Calculated properties

r²SCAN ΔSCF on r²SCAN+rVV10 geometries predicts that a surface Zn atom (bonded to 4 O; 2.5 Å below the adsorbate-free surface's top heavy atom) beside the adsorbed product of the step O-H* + AlMe3 → O-AlMe2* + CH4 on am-InGaZnO4 with a surface OH concentration of 6.9 per nm² (coverage 0.86 × 10¹⁴ cm⁻²) (remark: its lab check passed, but had no case like this; one small patch, and a learned potential made the glass; the surface is metastable, as it has a lower form; its calibration, in a metal, may not carry over; the product may have lower forms) has a Zn 2p3/2 core-electron binding energy (CEBE) from the adsorbate-free substrate's vacuum level on a scale anchored to one measured line of 1026.01 eV.

r²SCAN+SOC + Boltzmann transport with a constant mean free path gives tetragonal La3V2N6 (I4/mmm, No. 139) (r2SCAN-relaxed structure) (remark: not checked against measurements) a transverse Lorentz-force magnetoresistance Δρ/ρ (mean over three axes, B × MFP = 100 T nm) of 1.2 %, a transverse Lorentz-force magnetoresistance Δρ/ρ (mean over three axes, B × MFP = 1000 T nm) of 38 %, a three-axis-averaged longitudinal orbital magnetoresistance at Bλ = 100 T·nm of 0.49 % and a three-axis-averaged longitudinal orbital magnetoresistance at Bλ = 1000 T·nm of 9.3 %.

optB88-vdW//rev-vdW-DF2 gives CH3N(CH)CCHN(CH2)CH2* ⟶ CH3N(C)CCHN(CH2)CH2* + H* at the Ni-terminated (100) facet of δ-phase Ni2Si (lattice constants b < a < c) (remark: not checked against measurements) a Δ_rE for separately adsorbed species of 0.56 eV.

ωB97M-V//r²SCAN+rVV10 gives the reaction La(py)2* + 3 Cl* → La vacancy + LaCl3(py)2(g) (py = pyridine) at a top La atom (originally bonded to 8 Cl) on (10-10) facet of LaCl3 (surface unit cell of 1.96 nm²) (remark: not checked against measurements; a state may be metastable) an etch product desorption energy of 4.77 eV.

r²SCAN + Boltzmann transport with a constant mean free path gives CaGa2 (P63/mmc) (r2SCAN structure) (remark: this method missed its lab check; the mean Hall coefficient's sign depends on the scattering that is assumed; the bands' parts of the mean Hall coefficient nearly cancel, so unequal scattering could change even its sign) an ordinary low-field Hall coefficient R_H for B ∥ a at 295 K (negative for electrons) of -0.296 ×10⁻¹⁰ m³/C, a low-field ordinary R_H (295 K, H ∥ c) of -18.2 ×10⁻¹⁰ m³/C and a direction-averaged initial slope dρ_H/dB of the ordinary Hall resistivity at 295 K (negative if electron-like) of -6.26 ×10⁻¹⁰ m³/C.

transition-state theory on r²SCAN+rVV10 gives the reaction Si-C + H2 → Si-H + H-C of one molecule with one Si-C bond in amorphous SiBCN (hydrogen content 8 at.%, cell composition Si28B24N54C8H10) (single bond of length 1.82 Å chosen for a low saddle-point energy, nearest neighbours 3 N and 1 C for the attacked Si, 1 B and 2 Si for the leaving C, angles to the bond at the latter 106° and 133°) (remark: not checked against measurements; the glass is a bond-switching model; other bonds change too; this glass's gap and easiest reactions may be those of defects; the attacked bond doesn't fully break; counted from a lower form of the glass; no tunnelling or back reaction) a log10(r/s⁻¹) for the per-bond rate r at 400 °C and an equilibrium gas pressure of 1 bar of -3.5 and a log10(r/s⁻¹) for the per-bond rate r at 900 °C and an equilibrium gas pressure of 1 bar of 0.8.

rev-vdW-DF2 predicts that Bi_Ga in free-standing monolayer GaS (remark: not checked against measurements) has a ΔH_f for q = 0 with solid Bi and solid Ga as reservoirs of 2.30 eV.

r²SCAN-D4//ωB97X-D3(BJ) gives the gas-phase ion-pair formation e⁻ + Nb(NtBu)F2 → Nb(NtBu)F⁺ + F⁻ + e⁻ (remark: not checked against measurements) a thermochemical threshold E_th(0 K) of 9.94 eV.